Calculations on orthorhombic In₂S₃ [No. 60] with DFT-PBEsol yield a lowest optical phonon at the zone centre (negative if imaginary) of 56.76 cm⁻¹.

With DFT-PBEsol, we obtain for trigonal Ga₂In₂As₃Sb [No. 156] (+1% biaxial strain in the (0001) plane, other dimensions held) a lowest optical phonon at the zone centre (negative if imaginary) of 28.86 cm⁻¹.

Calculations on Ti2Hf3WC3 [P3m1] with PET-OMAD-S (machine-learned potential) yield a lowest optical phonon at the zone centre (negative if imaginary) of 34.28 cm⁻¹.

With DFT-r2SCAN, we obtain for tetragonal CdAs₂ [No. 98] a lowest optical phonon at the zone centre (negative if imaginary) of 51.37 cm⁻¹.

With DFT (LDA), we obtain for rhombohedral Te [No. 148] (remark: doubtful: it relaxed to a cell whose proportions differ from the given one's by over 8%) a lowest optical phonon at the zone centre (negative if imaginary) of 66.44 cm⁻¹.

Calculations on Cd5S2Se3 [R3m] (+1% biaxial strain in the (0001) plane) with PET-OMat-S (machine-learned potential) yield a lowest optical phonon at the zone centre (negative if imaginary) of 25.83 cm⁻¹.

With DFT-PBEsol, we obtain for Ba4SeTe3 [Pmmm] (at 3 GPa) a lowest optical phonon at the zone centre (negative if imaginary) of 38.69 cm⁻¹, a mean electronic relative permittivity of 6.506 and a long-wavelength refractive index (mean over directions) of 2.551.

With DFT-r2SCAN, we obtain for SrCaPd2O6 [Amm2] a lowest optical phonon at the zone centre (negative if imaginary) of 122.2 cm⁻¹.